| compound | space group | system | observed | functional | result |
|---|---|---|---|---|---|
| Y3La3Ta2O14 | C2 | - | - | HSE06 | theoretical Eg (direct) 5.377 eV |
| CuNiSbS3 | P212121 | -0.5% biaxial strain in the (001) plane | - | HSE06 | theoretical Eg (direct) 1.405 eV |
| PtSnSe3 | C2/m | +3.6% shear strain between [100] and [010] | - | HSE06 | theoretical Eg (direct) 1.595 eV |
| HfSiO₄ | F4̄3m | +1.2% uniaxial strain along [110] | - | DD-RSH-CAM | theoretical Eg (direct) 9.494 eV |
| WCuRbO₄ | I4̄ | -3% biaxial strain in the (001) plane | - | r2SCAN | theoretical Eg (direct) 1.987 eV |
| Au₂SnCl₈ | P1̄ | - | - | PBEsol+D3(BJ) | theoretical Eg (direct) 0.479 eV |
| Cu₃NaSe₂ | R3̄m | - | - | HSE06 | theoretical Eg (direct) 0.840 eV |
| ScSeF | C2/m | - | - | SCAN+rVV10 | theoretical Eg (direct) 1.983 eV |
| Zn₂HgMgTe₄ | Amm2 | - | - | PBEsol | theoretical Eg (direct) 0.504 eV |
| AlGa₂B₂P₅ | R3m | +2% uniaxial strain along [0001] | - | HSE06 | theoretical Eg (direct) 1.736 eV |
| C8H4Cl2O2 | C2/c | - | - | DD-r²SCANH+SOC | theoretical Eg (direct) 6.730 eV |
| chalcopyrite ZnSiP₂ | I4̄2d | -2.4% biaxial strain in the (110) plane, other dimensions held | unstrained ZnSiP2 (I-42d): hole mass 0.4 m_e (300 K, Hall effect); unstrained ZnSiP2 (chalcopyrite, I-42d): smallest direct gap 2.98 eV (A transition, pseudodirect material) | HSE06 | theoretical Eg (direct) 1.741 eV; directionally averaged hole effective mass (harmonic mean) 0.296 m_0; E_strained − E_unstrained 16.36 meV/atom; average in-plane normal stress (+ tensile, − compressive) -6.009 GPa |